We ran DFT-r2SCAN on BaLi6Pt6 (space group Immm) and found that its net magnetic moment is 0.00 μB per atom. When pentacalcium trialuminate (space group Cmc2_1) is calculated with r2SCAN0, the net magnetic moment is 0.00 μB per atom. We ran optB86b-vdW on germanium ditelluride (space group R-3m) and found that its net magnetic moment is 0.00 μB per atom. We ran DFT-r2SCAN on GdSn (space group Cmcm) and found that its net magnetic moment is 0.00 μB per atom. We ran DFT-HSE06 on calcium metasilicate (space group R-3m) and found that its net magnetic moment is 0.00 μB per atom. We ran DFT-r2SCAN on CuS8Zr4 (space group P3m1) and found that its net magnetic moment is 0.00 μB per atom. We ran HSEsol on ordered Hg0.5Cd0.5Te (space group R3m) and found that its net magnetic moment is 0.00 μB per atom. When GeIn3O6 (space group Cmc2_1) is calculated with DFT-r2SCAN, the net magnetic moment is 0.00 μB per atom. When Bi2CoHf6 (space group P-62m) is calculated with DFT-r2SCAN, the net magnetic moment is 0.00 μB per atom. When Mo3Sb2O12 (space group P21/c) is calculated with DFT-HSE06, the net magnetic moment is 0.00 μB per atom. When La7O30Ta3W4 (space group P-1) is calculated with DFT-HSE06, the net magnetic moment is 0.00 μB per atom. We ran DFT-r2SCAN on Gd3Ga5O12 (space group Ia-3d) (remark: the magnetic order is undecided) and found that its net magnetic moment is 0.00 μB per atom. We ran r2SCAN+rVV10 on PbSc2Te4 (space group Pnma) and found that its net magnetic moment is 0.00 μB per atom. We ran DFT-r2SCAN on BCPdSc (space group P4/nmm) and found that its net magnetic moment is 0.00 μB per atom. We ran DFT-r2SCAN on Nd6Zn5 (space group Immm) (remark: 4f moments left out) and found that its net magnetic moment is 0.00 μB per atom. We ran DFT-r2SCAN on pyrochlore F6Hg2Ni2O and found that its net magnetic moment is 0.00 μB per atom.